At the PBE0 level, the La_Hf–Ta_Hf complex in monoclinic HfO2 shows a pairing energy (> 0 is attractive) for (La_Hf–Ta_Hf)^1+ from La_Hf^0 + Ta_Hf^1+ of 0.19 eV, a pairing energy (> 0 is attractive) for (La_Hf–Ta_Hf)^0 from La_Hf^1- + Ta_Hf^1+ of 0.34 eV, a pairing energy (> 0 is attractive) for (La_Hf–Ta_Hf)^1- from La_Hf^1- + Ta_Hf^0 of 0.14 eV and a pairing energy (> 0 is attractive) for (La_Hf–Ta_Hf)^2- from La_Hf^1- + Ta_Hf^1- of -0.05 eV.